Calculated properties

With r²SCAN+SOC, we obtain for the (100) face of Nb-Ir compound NbIr [Pmma] (20.5 Å thick film) a density of states within about 0.2 eV of the Fermi level of 0.672 states/eV per atom.
With DFT-PBEsol, we obtain for the (100) surface of TaPd3 [Pmmn] (6.8 Å film) a density of states within about 0.2 eV of the Fermi level of 0.467 states/eV per atom.
With DFT-PBEsol, we obtain for the (111) face of Ti-In compound Ti3In [Pm-3m] (11.9 Å thick film) a density of states within about 0.2 eV of the Fermi level of 1.576 states/eV per atom.
With BLYP, we obtain for the (110) face of W-Mo-Cr compound W3MoCr2 [P4/mmm] (6.5 Å thick film) a density of states within about 0.2 eV of the Fermi level of 1.022 states/eV per atom.
Calculations on the (110) face of La-Sc-Al compound LaSc2Al3 [P4/mmm] (12.2 Å thick film) with HSE12s+SOC yield a density of states within about 0.2 eV of the Fermi level of 0.389 states/eV per atom.
With rev-vdW-DF2, we obtain for a (110) film of Ti-W-Ir compound Ti3WIr2 (~9 Å thick ({110} of the parent cubic lattice), outermost Ir replaced by Ni) a density of states within about 0.2 eV of the Fermi level of 0.996 states/eV per atom.
With DFT-PBEsol, we obtain for Y2Pt6Si [R-3m] a density of states within about 0.2 eV of the Fermi level of 0.343 states/eV per atom, a shear modulus (Hill average) of 66.25 GPa, a Young's modulus (Hill average) of 178.2 GPa, an elastic constant C11 of 299.9 GPa, an elastic constant C12 of 125.8 GPa and an elastic constant C13 of 150.1 GPa.
Calculations on the (100) face of barium indium gallium germanide BaInGa2Ge [C2] (4.8 Å thick film) with DFT-r2SCAN (remark: doubtful) yield a density of states within about 0.2 eV of the Fermi level of 0.829 states/eV per atom.
With DFT-PBEsol, we obtain for the (10-11) face of Ir-Sn compound Ir3Sn4 [R-3m] (7.1 Å thick film) (remark: doubtful) a density of states within about 0.2 eV of the Fermi level of 0.453 states/eV per atom.
With BEEF-vdW, we obtain for the (001) face of Rh-Ga compound Rh2Ga5 [C2/c] (10.7 Å thick film) a density of states within about 0.2 eV of the Fermi level of 0.307 states/eV per atom.
With DFT-HSE06, we obtain for the (110) face of Sc-Zr-Ru-Ga compound ScZrRuGa [P4mm] (11.5 Å thick film) a density of states within about 0.2 eV of the Fermi level of 0.533 states/eV per atom.
With DFT (LDA), we obtain for the Ba-Pd-Zn compound BaPdZn2 [Cmcm] a density of states within about 0.2 eV of the Fermi level of 0.479 states/eV per atom.
Calculations on a (100) film of scandium cobalt carbide ScCoC2 (thickness ≈ 12 Å, Ir substituted for the outermost Co) with DFT-r2SCAN yield a density of states within about 0.2 eV of the Fermi level of 0.273 states/eV per atom.
With DFT-r2SCAN, we obtain for Ti4TaN4 [I4/m] a density of states within about 0.2 eV of the Fermi level of 0.393 states/eV per atom.
With DFT-PBEsol, we obtain for the (100) face of Sr-In compound SrIn8 [I4/mmm] (19.6 Å thick film) (remark: doubtful: the cells may differ in a second way, such as a distortion that only some of them made, so their differences needn't come from the stated change) a density of states within about 0.2 eV of the Fermi level of 0.513 states/eV per atom.
With DFT-HSE06, we obtain for the (100) surface of CaAg2Zn2 [I4/mmm] (6.3 Å film) a density of states within about 0.2 eV of the Fermi level of 0.329 states/eV per atom.
With DFT-r2SCAN, we obtain for the (010) face of barium silicide BaSi [Pnma] (6.1 Å thick film) a density of states within about 0.2 eV of the Fermi level of 0.994 states/eV per atom.
With DFT-PBEsol, we obtain for the (010) face of La-Ag-In compound La6AgIn5 [Cmmm] (8.2 Å thick film) a density of states within about 0.2 eV of the Fermi level of 1.249 states/eV per atom.
Calculations on a (100) film of La-Ti-Ga compound LaTi2Ga4 (thickness: approx. 14 Å, indexing: ordered cell, substitution: In for outermost Ga) with DFT-HSE06 yield a density of states within about 0.2 eV of the Fermi level of 0.787 states/eV per atom.
With optB88-vdW, we obtain for the Zn-Ga-Al compound Zn2Ga3Al3 [Immm] (remark: doubtful) a density of states within about 0.2 eV of the Fermi level of 0.323 states/eV per atom.
With DFT-HSE06, we obtain for the (110) surface of TaMo3 [Fm-3m] (13.4 Å film) (remark: doubtful) a density of states within about 0.2 eV of the Fermi level of 0.500 states/eV per atom.
Calculations on the (110) surface of FeZn [P4/mmm] (10.7 Å film) with DFT-HSE06 (remark: doubtful: the cells may be in different spin or electronic states, so their differences needn't come from the stated change) yield a density of states within about 0.2 eV of the Fermi level of 0.343 states/eV per atom, a spin polarisation near the Fermi level of -36.05 % and a largest spin moment on one atom of 3.155 μB.
Calculations on Pr2O2Te [I4/mmm] with DFT-r2SCAN (remark: doubtful: the cell isn't fully relaxed) yield a density of states within about 0.2 eV of the Fermi level of 1.732 states/eV per atom, a spin polarisation near the Fermi level of 100 % and a largest spin moment on one atom of 1.888 μB.
With DFT-r2SCAN, we obtain for the (100) face of lanthanum ruthenium iron silicide LaRuFeSi2 [I-4m2] (6.2 Å thick film) a density of states within about 0.2 eV of the Fermi level of 0.673 states/eV per atom, a spin polarisation near the Fermi level of -13.98 % and a largest spin moment on one atom of 2.613 μB.